First-principles data

formula  space group  system  functional  result
La2Pt6ZnB  R-3m  -  r²SCAN  electrons per atom (filled shells, La 5d) 2.1; band centre from the Fermi level (filled shells, La 5d) -3.25 eV; electrons per atom (filled shells, La 4f) 0.2; band centre from the Fermi level (filled shells, La 4f) -2.56 eV; electrons per atom (filled shells, Pt 5d) 9.0; band centre from the Fermi level (filled shells, Pt 5d) -3.39 eV
F6PdRb2  No. 225  -  r2SCAN with spin–orbit coupling  r2SCAN gap with the coupling 2.73 eV
FSb3Sr5  No. 140  -  r2SCAN+rVV10  distance to the next valence band 0.00 eV
NaTlNpTe3  P21/m  237Np Mössbauer spectrum  r2SCAN+rVV10  isomer shift against NpAl2 (Np) 5 mm/s
Mn5Ru6V  No. 65  -  r²SCAN  elastic constant (C44) 148 GPa; elastic constant (C55) 148 GPa; elastic constant (C66) 76.3 GPa
Mg4PtSn  No. 15  -  r²SCAN  unscreened plasma energy of free electrons 3.72 eV; least unscreened plasma energy over polarisations 3.25 eV; lowest plasmon 11.51 eV; plasmonic quality −ε1/ε2 at 633 nm 0.38; sunlight absorbed by an opaque piece 35 %; daylight through a 10 nm film 20 %
Mo3V4W4  No. 139  -  r²SCAN  nearest neighbours (V–V) 2.64 Å; nearest neighbours (V–Mo) 2.67 Å; nearest neighbours (V–W) 2.67 Å; nearest neighbours (W–Mo) 2.70 Å
BCuLaN  No. 129  -  r²SCAN  colour CIELAB (L*) 65; colour CIELAB (a*) 17; colour CIELAB (b*) 12; colour CIELAB (C*) 21